Computed values

In experiments on ZnO (P63mc), the band gap is 3.4 eV (0 K). Calculations on ZnO (space group P42/mnm) with r²SCAN yield a theoretical minimum direct band gap of 1.207 eV.